crystal & symmetry & theory & remark & result \\
\hline
CsScPBr & R3m & GGA-PBE & without LO-TO splitting & highest zone-center phonon frequency 286 cm-1 \\
K$_2$PdPbO$_4$ & I$\bar{4}$m2 & GGA-PBE & - & density of states within about 0.2 eV of the Fermi level 0.299 states/eV per atom \\